Calculated properties

When Cu5Ag3 [I4/mmm] is calculated with r²SCAN+D3(BJ)-ATM, the density of electronic states g(E) within roughly 0.4 eV on either side of the Fermi level is 0.292 states/eV per atom. We ran GGA-PBE on a (11$\bar{2}$0) slab of rhombohedral In$_2$PSb [R3m, rhombohedral] (6.6 Å thick film) and found that its electron affinity is 4.38 eV.